DFT results

| Crystal | Symmetry | Theory | Formation energy [eV per atom] | measured |
|---|---|---|---|---|
| alpha-V2O5 | Pmmn, No. 59 | PBE+U | -2.34 | formation enthalpy = -1551 kJ/mol (orthorhombic, 298 K) |